With LDA on PBEsol geometries, we obtain for random vacancies on the Si sublattice of Co<sub>2</sub>Si (dicobalt silicide) (No. 62) (defect site fraction 12.0/100 overall, 36% on Si sites, spin-polarized with FM initial guess) (remark: any ferromagnetism of this host is weak, and may not be real; the lattice partly rebuilt itself on relaxing; a cell changed shape, which a film might not allow; not fully relaxed) a mean size of an atom's magnetic moment of 0.64 μB and a largest size of an atom's magnetic moment of 1.65 μB.